First-principles data

Within DFT-r2SCAN, orthorhombic AgS₂Sb(100) [Pnma] (d_slab = 12.4 Å) is found to have an ionisation energy of 5.69 eV.

orthorhombic Ag₂RaS₄Sn(010) [I222] (d_slab = 3.6 Å) was studied in HSE12s, where its calculated Eg^dir equals 3.053 eV.

IrGe2 [Fm-3m] was studied in DFT-r2SCAN, where its formation energy equals -0.21 eV per atom.

Within r²SCAN-L, a neutral Ba vacancy in BaSi [Pnma] (32-atom cell) is found to have an electronic density of states near the Fermi level (within about 0.4 eV) of 0.425 states/eV per atom.

Ti replacing Sc (TiSc) in trigonal CSc₂ [P-3m1] (1-in-18 replacement) was studied in vdW-DF-cx, where its electronic density of states near the Fermi level (within about 0.4 eV) equals 0.866 states/eV per atom.

orthorhombic Mo₅Nb₆Pt(001) [Immm] (d_slab = 13.5 Å) was studied in DFT-HSE06, where its calculated band-gap energy equals 0.00 eV.

Within DFT-r2SCAN, monoclinic HgPb₂SeSnTe₃ [Pm] (remark: doubtful: the cell and its end members may not have kept one structure) is found to have a formation energy referenced to the P2/m phases of Pb₂HgSnTe₄ and Pb₂HgSnSe₄ of -15.78 meV per atom.

The neutral Ta vacancy (VTa) (next to 4 Au, 4 Nb and 6 Ta) in tetragonal AuNb₂Ta₃ [P4/mmm] (24-atom supercell, elemental reference states) was studied in DFT-r2SCAN, where its formation energy E_f equals 2.02 eV.